HSE06 predicts that Ti3TaNb2W3Al3 in Cmm2, No. 35 has an atomic volume of 16 A^3/atom.
LDA predicts that V2WMo in Fm-3m has an atomic volume of 14 A^3/atom.